Simulation summary

## WBO3 in R-3c, temperature: 300
Boltzmann equation in r2SCAN+U results
remark: without scattering by spins
κ_l,avg at T = 300 K from r²SCAN+U: 35.3 W/(m·K)
lattice thermal conductivity along the least conductive direction at 300 K (BTE, r2SCAN+U): 33.58 W/(m·K)
ratio of κ_ph along the most conductive direction to that along the least conductive (300 K, Boltzmann equation, r²SCAN+U): 1.08

## HfNiO3 in R3c, temperature: 300
Boltzmann equation in r2SCAN+U results
remark: without scattering by spins
κ_l,avg at T = 300 K from r²SCAN+U: 13.6 W/(m·K)
lattice thermal conductivity along the least conductive direction at 300 K (BTE, r2SCAN+U): 12.60 W/(m·K)
ratio of κ_ph along the most conductive direction to that along the least conductive (300 K, Boltzmann equation, r²SCAN+U): 1.24

## NiMg15O16 in R-3m, temperature: 300
Boltzmann equation in r2SCAN+U results
remark: without scattering by spins
κ_l,avg at T = 300 K from r²SCAN+U: 27.4 W/(m·K)

## CuCsO in P2_1/c, temperature: 300
Boltzmann equation in r2SCAN+U results
κ_l,avg at T = 300 K from r²SCAN+U: 0.46 W/(m·K)
lattice thermal conductivity along the least conductive direction at 300 K (BTE, r2SCAN+U): 0.34 W/(m·K)
ratio of κ_ph along the most conductive direction to that along the least conductive (300 K, Boltzmann equation, r²SCAN+U): 1.94
average frequency-normalised phonon broadening at 300 K from r2SCAN+U Boltzmann transport calculations: 6.20 %
coherence fraction κ_C/κ_L at 300 K (r2SCAN+U, BTE): 49.00 %